DFT results

crystal & symmetry & theory & atomic volume [Å^3/atom] \\
\hline
Ca2Hg9Zn8 & R-3m & DFT-r2SCAN & 21 \\